Calculated properties

formula  space group  system  functional  remark  result  observed
W-Mo-Ir-Pt compound W2Mo2Ir3Pt  Cmm2, No. 35  -  PET-OMat-S (machine-learned potential)  -  atomic volume 15 A^3/atom  -
lithium niobium oxide (LiNbO2)  P6_3/mmc, No. 194  uniaxial [11-20] strain of -1%  evGW@r²SCAN  -  calculated direct gap E_g,dir 2.673 eV  -
Sc2AlN3  P-3m1  -  sX-LDA  -  calculated direct gap E_g,dir 2.818 eV  -
platinum germanide (Pt3Ge2)  Cmcm, No. 63  -  LAK  doubtful: it includes the strain energy of another functional's geometry  formation energy from the elements -0.4 eV/atom  -
AgInSiS4  I-4, No. 82  -  PET-OMat-S (machine-learned potential)  without LO-TO splitting  top zone-centre optical mode 485 cm-1  -
Ti-Ni-Cu-Al compound TiNiCuAl  F-43m, No. 216  +1% biaxial strain parallel to (001)  vdW-DF-C09  -  near-Fermi-level density of states (DOS, window half-width ≈ 0.2 eV) 0.512 states/eV per atom; average electron speed at the Fermi level 3.108 10⁵ m/s; strain energy E_s 1.410 meV per atom; mean biaxial stress (tension positive) 1.669 GPa  -
ScGa4N5  I4/m  -  hybrid DFT (HSE06)  -  lowest optical phonon frequency at Γ (imaginary shown as negative) 63.56 cm-1  -
wolframite-type ScNbO4  P2/c  -  PET-OMAD-S (machine-learned potential)  -  compression modulus 166 GPa  -
scandium gallium aluminum nitride (ScGa2AlN4)  Pmm2, No. 25  -  TPSS  -  directional harmonic mean hole mass ⟨1/m_h*⟩⁻¹ 1.386 mₑ  -
samarium osmium germanide (SmOsGe3)  I4mm, No. 107  -  PET-OMat-S (machine-learned potential)  -  formation energy from the elements -0.4 eV/atom  -
c-BN  -  +0.5% biaxial strain parallel to (111)  DFT (r2SCAN)  -  lattice parameter along the a axis 3.624 Å; density 3.462 g/cm3; average nearest-neighbor distance 1.564 Å; min. N–1NN distance 1.564 Å; distance from N to its farthest first-shell neighbor 1.571 Å; strain component in the direction normal to (111) -0.079 %  unstrained BN (zincblende, F-43m): a = 3.618 Å, density 3.45 g/cm³ (298 K)
Ir-Cu-Zn compound IrCuZn4  P4/mmm, No. 123  -  DFT (r2SCAN)  -  near-Fermi-level density of states (DOS, window half-width ≈ 0.2 eV) 0.305 states/eV per atom; orientationally averaged unscreened plasma frequency 6.245 eV; bare in-plane plasma frequency ω_p,ab 6.253 eV; c-axis Drude plasma frequency 6.231 eV; ρ_0λ averaged over transport directions 11.95 10⁻¹⁶ Ω m²; basal-plane ρλ 11.94 10⁻¹⁶ Ω m²  -
KBaSeBr  P4/mmm, No. 123  lattice fixed to that of KBaSeCl  hybrid DFT (HSE06)  -  calculated bandgap energy 3.2 eV  -
InSCl  P3m1, No. 156  -  r²SCAN0  -  calculated bandgap energy 4.2 eV  -
KBa2O6I  Fm-3m, No. 225  -  hybrid DFT (HSE06)  -  density 5.533 g/cm3; average nearest-neighbor distance 2.166 Å; lattice parameter along the a axis 8.636 Å; mean distance between the potassium site and the 6 closest atoms 2.451 Å  -
Ga3AlPAs3  Pmm2  +1.5% biaxial strain in the (001) plane  DFT (PBEsol)  -  calculated bandgap energy 0.8 eV  -
cobalt nickel gallium germanide (CoNi3Ga4Ge4)  I-42m, No. 121  -  PET-OMat-S (machine-learned potential)  without LO-TO splitting  top zone-centre optical mode 261 cm-1  -
Ti-Au-Al compound TiAuAl  F-43m, No. 216  -  OFR2  -  directional harmonic mean hole mass ⟨1/m_h*⟩⁻¹ 1.737 mₑ  -
titanium iridium germanide (TiIrGe)  P-6m2, No. 187  +1.5% strain along [0001], no Poisson relaxation  DFT (r2SCAN)  -  near-Fermi-level density of states (DOS, window half-width ≈ 0.2 eV) 0.707 states/eV per atom; average electron speed at the Fermi level 3.969 10⁵ m/s; strain energy E_s 3.676 meV per atom; tension-positive uniaxial stress 4.896 GPa  -
CdZn3SSe3  P3m1, No. 156  lattice fixed to that of MgZn3SSe3  DFT (r2SCAN)  -  average nearest-neighbor distance 2.415 Å; mean distance between the cadmium site and the 4 closest atoms 2.580 Å  -
niobium molybdenum nitride (Nb4MoN5)  Amm2, No. 38  -  DFT (PBEsol)  -  density 8.510 g/cm3; average nearest-neighbor distance 2.199 Å; lattice parameter along the a axis 2.843 Å; b-axis lattice constant 14.60 Å; c 5.056 Å; mean distance between the molybdenum site and the 6 closest atoms 2.190 Å  -
scandium titanium phosphide (ScTiP2)  I4_1/amd, No. 141  -  DFT (LDA)  doubtful: it includes the strain energy of another functional's geometry  formation energy from the elements -1.4 eV/atom  -
ZrNbCGe  P-3m1, No. 164  -  hybrid DFT (HSE06)  -  atomic volume 15 A^3/atom  -
strontium scandium bismuth oxide (Sr2ScBiO6)  R-3, No. 148  -  DFT (PBEsol)  -  static relative permittivity 52  -